Computed values

* gaseous RuF2(CO)4, name: tetracarbonyldifluororuthenium: B2GP-PLYP-D3(BJ)//ωB97X-D3(BJ) (remark: not checked against measurements) vertical ionisation energy (VIE) 9.98 eV, adiabatic ionization potential 9.51 eV, EA_v 0.72 eV, EA_ad (anion is a loosely bound fragment complex) 1.77 eV, VDE (anion optimizes to a loose complex of fragments) 3.32 eV
* otherwise H-passivated Ge(110) surface, reaction GeH4(g) → GeH3* + H* (dissociative adsorption) at two bonded surface atoms (bare Ge and bare Ge), A = 1.36 nm² per surface cell: r²SCAN+rVV10 (remark: this method missed its lab check on barriers) ΔE‡ (from the adsorbed state) 0.79 eV, TS energy vs. separated reactants 0.47 eV, reverse barrier height Eb,rev 2.23 eV, overall kinetic barrier (largest cumulative energy climb between any state and a later one) 0.79 eV
* CH3CH2CH2CH on Mo(110): rev-vdW-DF2 q_Bader(ads) -0.78 e, ΔΦ upon adsorption (1 adsorbate per 1.12 nm²) -0.62 eV, harmonic ν_max of the adsorbate 3015 cm⁻¹
* bare TiN(100), reaction MoCl5 → MoCl4* + Cl* (dissociative adsorption), 1.16 nm² cell: RPBE//r²SCAN+rVV10 (remark: not checked against measurements) reaction energy relative to the separated reactants -3.97 eV
* 4H-silicon carbide, carbon-site hafnium (HfC), site 2b, first coordination shell 4 × Si, average site–Si distance 1.88 Å: DD-RSH-CAM zero-phonon line (ZPL) for hole capture at q = +1 2.03 eV, relaxation energy for hole capture in charge state +1 0.30 eV, mean phonon energy ħω for hole capture at q = +1 78 meV, Huang–Rhys factor (lower bound) for hole capture in the +1 charge state 3.8, classical NMP hole-capture barrier (initial charge state +1) 2.54 eV, peak photon energy emitted if hole capture by the +1 charge state is radiative 1.73 eV
* adsorption structure of MoF6 on bare, non-hydroxylated m-HfO2(-111), coverage 0.76 × 10¹⁴ cm⁻², molecular state: r²SCAN+rVV10 (remark: not checked against measurements; at best metastable, as a reacted form is lower in r2SCAN+rVV10) electronic adsorption energy ΔE_ads, exothermic negative -2.81 eV
* AlH3(N(CH3)3) adsorbed on Al/Ni-terminated NiAl(110) precovered with 1.8 (Cp) per nm², 1.64 nm² cell: r²SCAN+rVV10//rev-vdW-DF2 (remark: the same calculation in rev-vdW-DF2 missed its lab check on clean surfaces) adsorbate binding energy (negative = attractive) -2.21 eV
* gas-phase reaction CH3CHCCCH2 → CH2CCCH + CH3: a collision-limit estimate on CCSD(T)//PBE0-D3(BJ) with Lindemann falloff (remark: not checked against measurements) log10 of an upper bound on the rate constant in s⁻¹ at 300 °C, in 100 Pa of N2 -12.9